compound & space group & system & theory & remark & energy of formation for net charge +2 with the electron chemical potential at the VBM [eV] & energy of formation for net charge +1 with the electron chemical potential at the VBM [eV] & energy of formation for net charge 0 with the electron chemical potential at the VBM [eV] \\
\hline
CaP2O6 & Cc, no. 9 & V_{O} center, site 4a at 0.16 0.22 0.65, in the growth that favours it most & r2SCAN with HSE06 band edges & further charges may be stable & -4.44 & -0.76 & 1.32 \\